Computed values

Formula & System & Method & Remark & Result \\
\hline
Si(111) with a single hydrogen atom chemisorbed on each first-layer silicon atom & etch step (*Si)SiH(OH)2 + HCl(g) → *SiH + SiHCl(OH)2(g) (HCl breaking the last Si-Si back bond), 1.15 nm² cell & r2SCAN+rVV10 & - & ZPE(TS) − ZPE(adsorbed reactant) -0.04 eV; zero-point energy correction to the TS energy with respect to the isolated reactants 0.01 eV; ΔZPE_ads (before reaction) 0.05 eV; change in zero-point energy from isolated reactants to isolated products 0.04 eV \\
β-Si3N4(0001) with 6.0 NH2 and 6.0 NH per nm² & reaction N-H* + SiMe3Cl → N-SiMe3* + HCl (first ligand exchange), 1.50 nm² cell & r2SCAN+rVV10 & - & zero-point correction to E$_{a}$ from the adsorbed state -0.07 eV; ZPE correction to the transition state energy, referenced to the separated reactants -0.03 eV; ΔE$_{ZPE}$ of adsorption, prior to reaction 0.03 eV; zero-point correction to ΔE$_{rxn}$, from the separated reactants to the separated products -0.10 eV \\
Cu(111) clean surface & reaction SiH2Cl2 → SiH2Cl* + Cl* (dissociative adsorption), 0.88 nm² cell & r2SCAN+rVV10 & - & zero-point correction to E$_{a}$ from the adsorbed state 0.00 eV; ZPE correction to the transition state energy, referenced to the separated reactants -0.07 eV; ΔE$_{ZPE}$ of adsorption, prior to reaction -0.07 eV; ΔZPE of reaction (separated reactants → product) -0.06 eV \\
H-terminated Si$_{0.5}$Ge$_{0.5}$(100)-(2×1) with one H per dimer atom & reaction Si-H* + AlMe3 → Si-AlMe2* + CH4 (ligand exchange on a hydrogen-ended surface), 1.22 nm² cell & r2SCAN+rVV10 & one random arrangement of the alloy & zero-point correction to E$_{a}$ from the adsorbed state -0.02 eV; ZPE correction to the transition state energy, referenced to the separated reactants 0.03 eV; ΔE$_{ZPE}$ of adsorption, prior to reaction 0.04 eV; zero-point correction to ΔE$_{rxn}$, from the separated reactants to the separated products 0.09 eV \\
alpha-Al$_{2}$O$_{3}$ (0001) after chlorination, with 5.1 singly coordinated Cl and 5.1 bridging OH per nm² & etch step *AlCl + *O + HF(g) + H2O(g) → *AlCl-F + *O-H + H2O(g) (HF splitting its H-F bond over AlCl and O, with H2O as the proton's relay), 1.37 nm² cell & r2SCAN+rVV10 & the saddle covers only a later part of the step & zero-point correction to the activation barrier (from the start of the path) -0.03 eV; zero-point energy correction to the TS energy with respect to the isolated reactants 0.17 eV \\
F-covered Pt(111) (8.4 F atoms per nm² on the terrace) & etch step *PtF5 + *F → PtF6(g) (the Pt is an adatom, and takes F from the terrace), 1.07 nm² cell & r2SCAN+rVV10 & its electronic state is in doubt & ZPVE correction to the energy barrier measured from the first point of the pathway 0.00 eV \\
α-cristobalite SiO2(101) with 4.9 single silanols per nm² & reaction Hf-O-H* + SiMe3(NMe2) → Hf-O-SiMe3* + HNMe2 (next cycle's ligand exchange; following O-H* + HfCl4 → O-HfCl3* + HCl and then O-HfCl3* + H2O → O-HfCl2(OH)* + HCl and then O-HfCl2(OH)* + H2O → O-HfCl(OH)2* + HCl and then O-HfCl(OH)2* + H2O → O-Hf(OH)3* + HCl; the grafted Hf is bonded to one O and one OH of the surface), 1.63 nm² cell & r2SCAN+rVV10 & - & zero-point correction to E$_{a}$ from the adsorbed state 0.08 eV; ZPE correction to the transition state energy, referenced to the separated reactants 0.08 eV; ΔE$_{ZPE}$ of adsorption, prior to reaction 0.00 eV; zero-point correction to ΔE$_{rxn}$, from the separated reactants to the separated products 0.09 eV \\
hydroxylated monoclinic HfO2(-111), with 2.3 terminal OH and 2.3 bridging OH per nm² & reaction O-H* + Ru(EtCp)2 → O-Ru(EtCp)* + EtCpH (first ligand exchange), 1.31 nm² cell & r2SCAN+rVV10 & the reference surface relaxed to a lower form & zero-point correction to E$_{a}$ from the adsorbed state -0.05 eV; ZPE correction to the transition state energy, referenced to the separated reactants -0.05 eV; ΔE$_{ZPE}$ of adsorption, prior to reaction 0.01 eV; zero-point correction to ΔE$_{rxn}$, from the separated reactants to the separated products -0.05 eV \\
rutile SnO$_{2}$(110), hydroxylated with 4.7 terminal OH/nm² and 4.7 bridging OH/nm² & reaction O-H* + MoO2Cl2 → O-MoO2Cl* + HCl (first ligand exchange), 1.29 nm² cell & r2SCAN+rVV10 & sensitive to the slab's thickness & zero-point correction to E$_{a}$ from the adsorbed state -0.21 eV; ZPE correction to the transition state energy, referenced to the separated reactants -0.18 eV; ΔE$_{ZPE}$ of adsorption, prior to reaction 0.03 eV; zero-point correction to ΔE$_{rxn}$, from the separated reactants to the separated products -0.12 eV \\
fluorinated β-Ga$_{2}$O$_{3}$(010) with 11.6 F/nm² & ligand transfer F* + AlCl2(CH3) → Cl* + AlFCl(CH3), which hands Cl to a top Ga atom (originally bonded to 3 F and 2 O), 1.37 nm² cell & r2SCAN+rVV10 & the surface is metastable, as it has a lower form & zero-point vibrational energy correction to the barrier from the adsorbed state 0.00 eV; ZPE correction to the transition-state energy (vs. separated reactants) 0.03 eV; zero-point vibrational energy correction to the adsorption energy before reaction 0.03 eV; change in zero-point energy from the separated reactants to the separated products 0.01 eV \\
clean Si(001)-(2×1) surface & reaction GeH4(g) → GeH3* + H* (dissociative adsorption; GeH3 goes to the C atom and H to the Si atom) at the two atoms of one dimer (bare Si and bare C), 2.36 nm² cell & r2SCAN+rVV10 & - & zero-point correction to E$_{a}$ from the adsorbed state 0.00 eV; ZPE correction to the transition state energy, referenced to the separated reactants 0.02 eV; ΔE$_{ZPE}$ of adsorption, prior to reaction 0.01 eV; ΔZPE of reaction (separated reactants → product) 0.06 eV \\
clean Ge(001)-(2×1) surface & reaction Ge2H6(g) → Ge2H5* + H* (dissociative adsorption) at the two atoms of one dimer (bare Ge and bare Ge), 2.56 nm² cell & r2SCAN+rVV10 & - & zero-point correction to E$_{a}$ from the adsorbed state -0.07 eV; ZPE correction to the transition state energy, referenced to the separated reactants -0.06 eV; ΔE$_{ZPE}$ of adsorption, prior to reaction 0.00 eV; ΔZPE of reaction (separated reactants → product) 0.00 eV \\
Ru(0001) with 1.0 Br per nm² on its terrace & etch step *RuBr + *Br → RuBr2(g) (the Ru is an adatom, and takes Br from the terrace), 1.01 nm² cell & r2SCAN+rVV10 & - & zero-point vibrational energy correction to the activation barrier 0.00 eV \\
clean GaAs(001) with the β2(2×4) reconstruction & reaction H2S(g) → SH* + H* (dissociative adsorption) at the two atoms of one dimer (bare As and bare As), the dimer is a top one, 2.55 nm² cell & r2SCAN+rVV10 & the saddle may be that of another motion & zero-point correction to the activation barrier (from an intermediate) -0.01 eV; ZPE correction to the transition state energy, referenced to the separated reactants 0.04 eV \\
F-covered Mo(110) (8.0 F atoms per nm² on the terrace) & etch step *MoF3 + *F → MoF4(g) (the Mo is an adatom, and takes F from the terrace), 1.12 nm² cell & r2SCAN+rVV10 & - & zero-point vibrational energy correction to the activation barrier -0.02 eV \\
clean strained-Si (001) surface (2×1, +3.0% in-plane strain) & reaction P (adatom) + Si (top layer) → P (top layer) + Si (adatom) (an adatom's exchange into the top layer), 2.51 nm² cell & r2SCAN+rVV10 & a bare dimer is flat rather than buckled in some state; a structure isn't fully relaxed; its electronic state is in doubt; on this stretched face a flat dimer may be lower & ZPVE correction to the activation barrier -0.03 eV \\
a-InGaZnO$_{4}$ with 6.9 OH/nm² & reaction O-Sn(iPr)(NMe2)2* + H2O → O-Sn(iPr)(NMe2)(OH)* + HNMe2 (co-reactant's ligand exchange; following O-H* + Sn(iPr)(NMe2)3 → O-Sn(iPr)(NMe2)2* + HNMe2; the grafted Sn is bonded to two O of the surface), 1.16 nm² cell & r2SCAN+rVV10 & one patch of a glass that a learned potential made & zero-point correction to E$_{a}$ from the adsorbed state -0.12 eV; ZPE correction to the transition state energy, referenced to the separated reactants 0.01 eV; ΔE$_{ZPE}$ of adsorption, prior to reaction 0.13 eV; zero-point correction to ΔE$_{rxn}$, from the separated reactants to the separated products 0.08 eV \\
clean Ge0.875Sn0.125(001)-2×1, strained to the lattice of Ge (−1.9%) & reaction BH3(g) → BH2* + H* (dissociative adsorption) at the two atoms of one dimer (bare Ge and bare Ge), 2.56 nm² cell & r2SCAN+rVV10 & one random arrangement of the alloy & zero-point correction to E$_{a}$ from the adsorbed state -0.05 eV; ZPE correction to the transition state energy, referenced to the separated reactants 0.03 eV; ΔE$_{ZPE}$ of adsorption, prior to reaction 0.09 eV \\
(100)-oriented LiF surface & ligand transfer F* + HCl → Cl* + HF, which hands Cl to a top Li atom (originally bonded to 5 F), 1.18 nm² cell & r2SCAN+rVV10 & - & zero-point vibrational energy correction to the barrier from the adsorbed state 0.03 eV; ZPE correction to the transition-state energy (vs. separated reactants) 0.08 eV; zero-point vibrational energy correction to the adsorption energy before reaction 0.05 eV; change in zero-point energy from the separated reactants to the separated products 0.05 eV \\
clean ($\bar{1}$11)-oriented slab of monoclinic ZrO$_{2}$ & etch step *Zr + *OH + HCl(g) → *Zr-Cl + H2O(g) (HCl turning OH into H2O; once the site has reacted with 1 HCl), 1.33 nm² cell & r2SCAN+rVV10 & - & zero-point vibrational energy correction to the barrier from the adsorbed state -0.01 eV; ZPE correction to the transition-state energy (vs. separated reactants) 0.05 eV; zero-point vibrational energy correction to the adsorption energy before reaction 0.06 eV \\
H-covered GaP(001)-2×2 & reaction Mg(C5H5)2(g) + H* → MgC5H5* + C5H6(g) (exchange with a surface group; the molecule's C atom bonds to the surface group's H atom, and the rest of the molecule stays on the surface) at a surface P atom, one H on each dimer, 1.18 nm² cell & r2SCAN+rVV10 & - & zero-point correction to E$_{a}$ from the adsorbed state -0.09 eV; ZPE correction to the transition state energy, referenced to the separated reactants -0.10 eV; ΔE$_{ZPE}$ of adsorption, prior to reaction -0.01 eV; zero-point correction to ΔE$_{rxn}$, from the separated reactants to the separated products 0.02 eV \\
Br-covered Al(111) (0.9 Br atoms per nm² on the terrace) & etch step *AlBr2 + *Br → AlBr3(g) (the Al is an adatom, and takes Br from the terrace), 1.10 nm² cell & r2SCAN+rVV10 & - & ZPVE correction to the energy barrier measured from the first point of the pathway -0.01 eV; ZPE(separated products) − ZPE(reactants) 0.01 eV \\
GaN(10$\bar{1}$0) (clean surface) & etch step *NH + HF(g) → F (on 1 Ga) + *NH-H (HF splitting its H-F bond; once the site has reacted with 1 HF), 0.99 nm² cell & r2SCAN+rVV10 & - & ZPE(TS) − ZPE(adsorbed reactant) -0.07 eV; zero-point energy correction to the TS energy with respect to the isolated reactants -0.02 eV; ΔZPE_ads (before reaction) 0.05 eV; ΔZPE of reaction, from isolated reactants to product 0.12 eV \\
δ-ZnCl$_{2}$(100) surface & ligand transfer Cl* + HCOOH → HCOO* + HCl, which hands HCOO to a top Zn atom (originally bonded to 4 Cl), 1.82 nm² cell & r2SCAN+rVV10 & - & zero-point vibrational energy correction to the barrier from the adsorbed state -0.13 eV; ZPE correction to the transition-state energy (vs. separated reactants) -0.09 eV; zero-point vibrational energy correction to the adsorption energy before reaction 0.05 eV; change in zero-point energy from the separated reactants to the separated products -0.11 eV \\
(01$\bar{1}$2)-oriented InF$_{3}$ surface & ligand transfer F* + SiHCl(CH3)2 → Cl* + SiHF(CH3)2, which hands Cl to a top In atom (originally bonded to 6 F), 1.17 nm² cell & r2SCAN+rVV10 & - & zero-point vibrational energy correction to the barrier from the adsorbed state -0.02 eV; ZPE correction to the transition-state energy (vs. separated reactants) 0.02 eV; zero-point vibrational energy correction to the adsorption energy before reaction 0.04 eV; change in zero-point energy from the separated reactants to the separated products 0.00 eV \\
AlN(10$\bar{1}$0) with each surface Al terminated by one F and each surface N by one H & etch step *AlF + *NH + HCl(g) → *AlF-Cl + *NH-H (HCl splitting its H-Cl bond over AlF and NH), 0.93 nm² cell & r2SCAN+rVV10 & - & ZPE(TS) − ZPE(adsorbed reactant) -0.01 eV; zero-point energy correction to the TS energy with respect to the isolated reactants 0.03 eV; ΔZPE_ads (before reaction) 0.04 eV; ΔZPE of reaction, from isolated reactants to product 0.14 eV \\
bare NiO(100) & etch step CH3Cl(g) → CH3 (on 1 Ni) + Cl (on 1 Ni) (CH3Cl breaking its C-Cl bond), 1.38 nm² cell & r2SCAN+rVV10 & a structure isn't fully relaxed; its electronic state is in doubt; no Hubbard U & zero-point vibrational energy correction to the barrier from the adsorbed state -0.17 eV; ZPE correction to the transition-state energy (vs. separated reactants) -0.13 eV \\
clean Ir(111) surface & etch step HF(g) → F (on 1 Ir) + H (on 1 Ir) (HF breaking its H-F bond), 1.02 nm² cell & r2SCAN+rVV10 & - & zero-point vibrational energy correction to the barrier from the adsorbed state -0.13 eV; ZPE correction to the transition-state energy (vs. separated reactants) -0.10 eV; zero-point vibrational energy correction to the adsorption energy before reaction 0.02 eV; ΔZPE of reaction (separated reactants → product) -0.02 eV \\
clean TiO$_{2}$(110) (rutile) & etch step *OH + *OH → *O + H2O(g) (H2O forming from OH and a neighbouring OH; once the site has reacted with 2 HF), 1.15 nm² cell & r2SCAN+rVV10 & sensitive to the slab's thickness; the initial surface may have a lower form & zero-point vibrational energy correction to the activation barrier -0.10 eV; ZPE(separated products) − ZPE(reactants) -0.08 eV \\
clean InAs(110) surface & reaction Sn (adatom) + In (top layer) → Sn (top layer) + In (adatom) (an adatom's exchange into the top layer), 1.57 nm² cell & r2SCAN+rVV10 & - & ZPVE correction to the activation barrier 0.00 eV; difference in zero-point energy between products and reactants (products minus reactants) 0.00 eV \\